First-principles data

insertion channel of the gas-phase GeH2 + B(CH3)3 reaction leading to CH3B(CH3)GeH2CH3; ωB97X-D3(BJ); reaction entropy at 298 K and 1 bar -140.0 J/(mol K); zero-point contribution to the reaction enthalpy 13.5 kJ/mol
gas-phase ligand-exchange reaction WH(O)Cl3 + AlH3 → WH2(O)Cl2 + AlH2Cl; ωB97X-D3(BJ); reaction entropy at 298 K and 1 bar 17.7 J/(mol K); zero-point contribution to the reaction enthalpy 6.5 kJ/mol
addition RuO4(g) + H2S(g) → RuO3(OH)(SH)(g); ωB97X-D3(BJ) (remark: a species has a lower, rearranged form; a ground state's spin is unsure); reaction entropy at 298 K and 1 bar -130.9 J/(mol K); zero-point contribution to the reaction enthalpy 14.8 kJ/mol
the gas-phase oxidative addition Ru(C6H6) + SiHCl3 → RuH(SiCl3)(C6H6); ωB97X-D3(BJ) (ωB97X-V for some structures) (remark: an atom bridges the metal and another atom in the product); reaction entropy at 298 K and 1 bar -169.5 J/(mol K); zero-point contribution to the reaction enthalpy 6.9 kJ/mol
gas-phase reaction MoH2Cp2 + cyclo[CH2SiH2CH2SiH2] → MoH(CH2SiH2CH2SiH3)Cp2, second reactant: a molecular model of a carbosilane ring of two Si; surface modeled: a low-k organosilicate; ωB97X-D3(BJ); reaction entropy at 298 K and 1 bar -158.1 J/(mol K); zero-point contribution to the reaction enthalpy 8.4 kJ/mol
gas-phase ligand-exchange reaction Sn(CH3)4 + SiH2Cl2 → Sn(CH3)3Cl + SiH2ClCH3; ωB97X-D3(BJ); reaction entropy at 298 K and 1 bar 14.3 J/(mol K); zero-point contribution to the reaction enthalpy 1.3 kJ/mol
gas-phase ligand-exchange reaction GaH2(CH3) + AlH3 → GaH3 + AlH2(CH3); ωB97X-D3(BJ); reaction entropy at 298 K and 1 bar 1.1 J/(mol K); zero-point contribution to the reaction enthalpy -0.4 kJ/mol
the gas-phase oxidative addition Rh(C2H4)2(acac) + H2S → RhH(C2H4)2(acac)(SH), acac: acetylacetonate; ωB97X-D3(BJ); reaction entropy at 298 K and 1 bar -146.5 J/(mol K); zero-point contribution to the reaction enthalpy 7.0 kJ/mol
gas-phase ligand-exchange reaction RuHCl(CO)3 + BH3 → RuH2(CO)3 + BH2Cl; ωB97X-D3(BJ); reaction entropy at 298 K and 1 bar 15.5 J/(mol K); zero-point contribution to the reaction enthalpy 1.3 kJ/mol
gas-phase reaction Ti(N(CH3)2)4 + Si(NH2)4 → Ti(N(CH3)2)3(NH2) + Si(NH2)3(N(CH3)2), second reactant: a molecular model of an amino group; surface modeled: silicon nitride; ωB97X-D3(BJ); reaction entropy at 298 K and 1 bar 28.8 J/(mol K); zero-point contribution to the reaction enthalpy -1.5 kJ/mol
gas-phase protolysis Pt(CH3)3Cp + HCl → Pt(CH3)3Cl + CpH; ωB97X-D3(BJ); reaction entropy at 298 K and 1 bar 39.2 J/(mol K); zero-point contribution to the reaction enthalpy 7.0 kJ/mol
gas-phase oxidative addition Ir(EtCp)(CO) + H2O → IrH(EtCp)(OH)(CO); ωB97X-D3(BJ); reaction entropy at 298 K and 1 bar -171.1 J/(mol K); zero-point contribution to the reaction enthalpy 6.4 kJ/mol